Calculated properties

α-cristobalite SiO2(101) with 4.9 single silanols per nm², etch step (*CH2)2(*O)SiF + HF(g) + NH3(g) → (*CH2)2SiF2 + *OH + NH3(g) (HF breaking the Si-O back bond, with NH3 as the proton's relay; CH2 in place of two of the site's O neighbours), 1.63 nm² cell | r2SCAN+rVV10 | E_HOMO (slab, before reaction, vs. vacuum): -7.67 eV | E_LUMO (slab, before reaction, vs. vacuum): -1.38 eV | position of the slab's highest occupied electronic level after the step and loss of any gaseous product (vacuum level set to zero): -7.75 eV | lowest unoccupied eigenvalue of the reacted slab, referenced to the vacuum level, with no gas-phase products present: -1.39 eV